| compound | space group | case | method | remark | result | observed |
|---|---|---|---|---|---|---|
| monoclinic Sr₂As₂O₂S₃ | C2/m | - | DFT (PBEsol) | - | softest optical mode frequency at q = 0 (negative if unstable) -124.5 cm⁻¹; relative permittivity εr (electronic contribution, averaged over directions) 9.736; orientationally averaged refractive index in the long-wavelength limit 3.120 | - |
| orthorhombic MoAl₅ | Amm2 | - | r2SCAN meta-GGA | - | calculated band gap 0.00 eV | - |
| rhombohedral Ta₂V₂C₃ | R3m | - | DFT-LDA | doubtful: it includes the strain energy of another functional's geometry | ΔEf -0.50 eV atom⁻¹ | - |
| monoclinic Si (elemental silicon) | P2₁/m | - | TASK | - | calculated minimum direct band gap 0.643 eV | Si (Fd-3m): smallest direct gap 3.4 eV (298 K, at Γ) |
| tetragonal MoAu₆Al | P4/mmm | - | EAM (force field) | not the ground state; without LO-TO splitting | highest-frequency Γ mode without LO–TO splitting 202 cm⁻¹ | - |
| half-Heusler TiPtGe | - | at 5 GPa | HSE06 hybrid DFT | - | calculated minimum direct band gap 2.663 eV | - |
| hexagonal Sc₃NiAl₃Si₂ | P6̄2m | - | MACE-MPA-0 (machine-learned potential) | - | bulk modulus B 102 GPa | - |
| tetragonal FeAg₂Cu | P4/mmm | - | TM | - | ΔEf 0.27 eV atom⁻¹ | - |